CdSnS2 in C2/m, on the lattice of PbSnS2 | DFT-r2SCAN | lowest optical phonon at the zone centre (negative if imaginary): -100.4 cm⁻¹
SiBiTe<sub>3</sub> in R-3 | r2SCAN+D3(BJ) | lowest optical phonon at the zone centre (negative if imaginary): 31.00 cm⁻¹
TiHfWO<sub>6</sub> in P312 | PET-OMat-S (machine-learned potential) | lowest optical phonon at the zone centre (negative if imaginary): 60.35 cm⁻¹
Mg3GaN3 in P4/mmm | DFT-HSE06 | lowest optical phonon at the zone centre (negative if imaginary): 133.5 cm⁻¹
ScAg<sub>2</sub>NaCl<sub>6</sub> in R-3, uniaxially strained by +2% along [1-100] | DFT-r2SCAN | lowest optical phonon at the zone centre (negative if imaginary): 32.00 cm⁻¹ | mean electronic relative permittivity: 3.428 | long-wavelength refractive index (mean over directions): 1.851
NiV<sub>2</sub>Si<sub>2</sub> in Immm | HISS | lowest optical phonon at the zone centre (negative if imaginary): 89.51 cm⁻¹
SrMgAgSn2 in I-4m2, -1.5% uniaxial strain along [001] | DFT-PBEsol | lowest optical phonon at the zone centre (negative if imaginary): 34.27 cm⁻¹
Mg2HgSn in Fm-3m | DFT (LDA) | lowest optical phonon at the zone centre (negative if imaginary): 62.21 cm⁻¹
KHS in P21/m, +2.4% biaxial strain in the (001) plane, other dimensions held | DFT-PBEsol | lowest optical phonon at the zone centre (negative if imaginary): 48.08 cm⁻¹ | mean electronic relative permittivity: 2.905 | long-wavelength refractive index (mean over directions): 1.704
AuCs<sub>3</sub>O in Pm-3m | DFT-PBEsol | lowest optical phonon at the zone centre (negative if imaginary): -46.28 cm⁻¹
Ga2AlB2P5 in R3m | DFT-r2SCAN | lowest optical phonon at the zone centre (negative if imaginary): 67.74 cm⁻¹
MgCaSrAsSb in Cmc2<sub>1</sub> | DFT (LDA) | lowest optical phonon at the zone centre (negative if imaginary): 57.60 cm⁻¹